First-principles data

When an O atom (bonded to 1 In and 2 Zn; 2.92 Å from the defect) at an O vacancy (charge 0; the missing O was bonded to 2 Ga and 1 Zn; nearest metals Zn at 1.3 Å, Ga at 1.6 Å, Ga at 1.7 Å, Ga at 3.5 Å and In at 3.8 Å) in low-density amorphous structure of InGaZnO₄ at 4.75 grams per cubic centimetre is calculated with LAK on r2SCAN geometries (remark: such values missed their lab check; a learned potential made the glass), the NQCC C_Q for ¹⁷O is 4.45 MHz. We ran PBE0-D3(BJ) on r2SCAN+rVV10 geometries on the reaction Si-O + HF → Si-F + H-O of one molecule with one Si-O bond in low-density amorphous form of SiO₂ (at one 1.62 Å bond picked as typical, with the attacked Si bonded to 4 O, and the leaving O to 2 Si at an angle of 129° to the bond) (remark: the same calculation in r2SCAN+rVV10 missed its lab check on reaction energies; the glass is a bond-switching model) and found that its ΔE_r with respect to the isolated gas molecule and the empty glass host (exothermic if < 0) is 0.36 eV. We ran HISS on Au on Si's site next to interstitial F in diamond cubic Si [Fd-3m] (net spin 0 μB at charge +2 and 1 μB at charge +1) (remark: it has rearranged away from the named sites; such values missed their lab check) and found that its Franck–Condon relaxation energy in charge state +2 after a vertical transition from charge state +1 is 0.13 eV, its Huang–Rhys factor on the q = +2 potential energy surface, starting from the q = +1 structure is 10, its effective phonon energy ħΩ in charge state +2, along the +2/+1 configuration coordinate is 13 meV, its Franck–Condon relaxation energy in charge state +1 after a vertical transition from charge state +2 is 0.12 eV, its Huang–Rhys factor on the q = +1 potential energy surface, starting from the q = +2 structure is 10 and its effective phonon energy ħΩ in charge state +1, along the +2/+1 configuration coordinate is 12 meV. We ran transition-state theory on ωB97M-V//r2SCAN+rVV10 on the reaction O-H* + Hf(NMe2)4 → O-Hf(NMe2)3* + HNMe2 (Hf(NMe2)4 = tetrakis(dimethylamido)hafnium) at a full inhibitor layer of trichloro(propyl)silane (bound by Si(nPr)Cl3 + H* → SiC3H7Cl2* + HCl; 2.5 per nm²) on a-HfO₂ with a surface OH coverage of 6.7 per nm² (1.19 nm² cell, gas at 10 Pa) (remark: not checked against measurements; a higher saddle may lie on the way; a surface atom is drawn up, over an unknown barrier; an unconfirmed saddle; one patch of a glass that a learned potential made; with estimated vibrations) and found that its Arrhenius activation energy at 250 °C, relative to the adsorbed state is 1.74 eV, its log10(k/s⁻¹) from the adsorbed state at 250 °C is -8.2 and its log10 of the reactive uptake coefficient at 250 °C is -18.1.